First-principles data

When CuBiBaTe$_{3}$ (Cmcm, no. 63) is calculated with B1WC, the calculated band gap is 1.51 eV.
When Ru$_{3}$HfC (Pm$\bar{3}$m, no. 221) (biaxial ε$_{∥}$ = -1.6%, (110) plane) is calculated with OFR2, the volume is 13.0 Å3/atom.
We ran HSE06+D3(BJ) on Zr$_{4}$S$_{2}$Se$_{5}$Te (P3m1, no. 156) (under biaxial strain of -1.5% in the (0001) plane, other dimensions fixed) and found that its electronic density of states near the Fermi level (within about 0.4 eV) is 0.152 states/eV per atom.
We ran r²SCAN+D3(BJ) on ZrHfCu$_{4}$Se$_{6}$ (Pm, no. 6) (-0.8% uniaxial strain parallel to [010]) and found that its longest Se–neighbour distance in the first coordination sphere is 2.781 Å and its average lateral strain is 0.216 %.